DFT results

| crystal | system | functional | remark | result |
|---|---|---|---|---|
| clean Si(001)-(2×1) with rebonded SB steps | reaction GeCl2(g) → GeCl2* (addition to dangling bonds; the Ge atom bridges the two sites) at the two atoms of the upper terrace's last dimer (bare Si and bare Si), 4.73 nm² cell | r2SCAN+rVV10 | a structure isn't fully relaxed; other bonds change too; the steps were kept buckled, though a level form with spins is lower in some methods | zero-point correction to the activation barrier (from the start of the path) -0.01 eV |
| a-SiO$_{2}$ with 4.1 surface OH sites per nm² | etch step (*O)SiF3 + H2O(g) + H2O(g) → *OH + H2O(g) + SiF3(OH)(g) (H2O breaking the last Si-O back bond, with a second H2O as the proton's relay; once the site has reacted with 2 HF), at the Si that starts bonded to F at 1.56, F at 1.57, F at 1.57 and O at 1.60 Å, whose 1.60 Å bond breaks, 1.45 nm² cell | r2SCAN+rVV10 | one patch of a glass that a learned potential made; one site of one small amorphous model; the surface is metastable, as it has a lower form | zero-point correction to the activation barrier (from the adsorbed state) -0.09 eV; zero-point correction to the transition-state energy (relative to the separated reactants) 0.18 eV; zero-point correction to the co-adsorption energy of both molecules before reaction 0.26 eV; zero-point correction to the reaction energy (from the separated reactants to the separated products) 0.05 eV |